formula  space group  system  method  remark  result
Nb4N3  I4/mmm  F trapped at a vacancy of Nb, the lowest of the inequivalent Nb sites, F next to 5 Nb and 12 N  r2SCAN+rVV10 on rescaled r2SCAN geometries  not checked against measurements; the lowest interstitial has a host atom off its site, which may take a high barrier to reach  binding energy of interstitial fluorine to the vacancy excluding ZPE (positive for attraction) 2.12 eV; zero-point-corrected vacancy binding energy E_bind of interstitial F (ZPE from r2SCAN, positive when binding is favorable) 2.13 eV
gold  Fm-3m, No. 225  F bound to a monovacancy, nearest neighbors of F: 12 Au  PBEsol on rescaled r2SCAN geometries  not checked against measurements  binding energy of interstitial fluorine to the vacancy excluding ZPE (positive for attraction) 1.74 eV
VSi2  P6222  F trapped at a vacancy of V, F next to 3 Si  RPBE on rescaled r2SCAN geometries  not checked against measurements  binding energy of interstitial fluorine to the vacancy excluding ZPE (positive for attraction) 2.60 eV; zero-point-corrected vacancy binding energy E_bind of interstitial F (ZPE from r2SCAN, positive when binding is favorable) 2.63 eV